Calculated properties

Formula	System	Functional	Net spin on the atom (in its Voronoi cell) [electrons]
Si-I	niobium at a substitutional site (Nb_Si), charge 0, spin 1/2, about D2d symmetry, nucleus: Si with 4 Si at 2.35 to 2.36 Å, 4.5 Å from the atom with the most spin, mean of 4 alike	r2SCAN on HSE06 geometries	0.003